First-principles data

## cinnabar (mercuric sulfide), Na in an interstitial position
the study of a defect (r²SCAN+rVV10, against HSE06's band edges) results
defect formation energy E_f (EF at midgap, most favorable chemical potentials): 0.77 eV
formation energy of the interstitial with the Fermi level at midgap, referenced to the pure element: -1.06 eV

## Bi2O2(SO4) [C2/c, #15], Pb atom occupying a Bi lattice site
the study of a defect (r²SCAN, against HSE06's band edges) results
defect formation energy E_f (EF at midgap, most favorable chemical potentials): 0.05 eV

## TeSO4 [Cc, #9], Cu atom occupying a Te lattice site
the study of a defect (r²SCAN, against HSE06's band edges) results
defect formation energy E_f (EF at midgap, most favorable chemical potentials): 0.99 eV

## AgGeSiP3 [Cm, #8], Li in an interstitial position
the study of a defect (r²SCAN, against HSE06's band edges) results
defect formation energy E_f (EF at midgap, most favorable chemical potentials): 1.46 eV
formation energy of the interstitial with the Fermi level at midgap, referenced to the pure element: 0.01 eV